DFT results

Task: estimate the optPBE-vdW result for AuCu5In2 (space group I4/mmm).
Answer: E_f 0.03 eV atom⁻¹

Task: estimate the r2SCAN meta-GGA result for cubic LiNiRhSc (space group No. 216).
Answer: E_f -0.42 eV atom⁻¹